Within PBEsol (partly with r2SCAN force constants) + T-matrix and Boltzmann transport, an yttrium substitutional on indium (YIn) in bixbyite In2O3 (In site with C2 symmetry, neutral charge state, defect concentration 1 × 10²⁰ cm⁻³) (remark: the same calculation in r2SCAN missed its lab check) is found to have a κ_lat at 300 K with the defects modeled as pure mass disorder of 12.7 W m-1 K-1 and a lattice thermal conductivity at 300 K with defect scattering from force-constant changes only of 12.6 W m-1 K-1.